Computed values

| Formula | Space group | Case | Method | Remark | Result |
|---|---|---|---|---|---|
| Mn2Co21B6 | Fm-3m | -0.75% biaxial strain in the (001) plane | DFT-PBEsol | - | net moment 0.83 μB per atom |
| intermetallic WTa4 | #12 | - | MACE-MPA-0 (machine-learned potential) | - | volume 17.7 Å³ per atom |
| BaPdP (barium palladium phosphide) | #194 | - | DFT-r2SCAN | - | volume 24.4 Å³ per atom |
| Si2H2Cl4 | P21/c | - | TASK | - | calculated smallest direct gap 6.029 eV |
| Si4CSn3 | #25 | (001)-plane biaxial strain: -2% | PET-MAD-S 1.6 (machine-learned potential) | - | volume 21.5 Å³ per atom |
| Zr3NbAl2C2 (zirconium niobium aluminum carbide) | #156 | - | HSE12 | - | density of states within about 0.2 eV of the Fermi level 0.221 states/eV per atom |
| NbW3C4 | Fmm2 | - | DFT-PBEsol | - | energy of formation -0.23 eV per atom |
| MnFe2MgN (manganese iron magnesium nitride) | #123 | +2% biaxial strain in (001), no Poisson relaxation | DFT-PBEsol | - | net moment 0.86 μB per atom |
| intermetallic NbNi5 | #12 | - | DFT-r2SCAN | - | density of states within about 0.2 eV of the Fermi level 0.789 states/eV per atom |
| Cd2Hg2ZnSe5 (cadmium mercury zinc selenide) | #119 | uniaxially strained by -1% along [001] | PET-OMAD-S (machine-learned potential) | - | volume 27.1 Å³ per atom |
| AlIn4PAs4 | #44 | - | PET-OMAD-S (machine-learned potential) | - | lowest optical phonon at the zone centre (negative if imaginary) 43.82 cm⁻¹ |
| CuAs2O6 | #2 | - | PBEsol+D3(BJ) | - | calculated band gap 0.73 eV |
| ReRu2Sb (rhenium ruthenium antimonide) | #139 | - | SevenNet-0 (machine-learned potential) | - | energy of formation 0.34 eV per atom |
| CrPb | P21 | - | TM | doubtful: it includes the strain energy of another functional's geometry | energy of formation 0.62 eV per atom |
| Ca3BaGe4O12 | #6 | - | rigid-ion Morse (force field) | doubtful | volume 10.9 Å³ per atom |
| CS2 | #64 | at 1 GPa | HSE06+D3 | - | onset of strong absorption (10 per μm) 4.075 eV; reflectance at 589 nm 13.95 %; refractive index at 589 nm 2.192; extinction coefficient at 589 nm 0.000; refractive index at 193 nm 0.247; extinction coefficient at 193 nm 0.800 |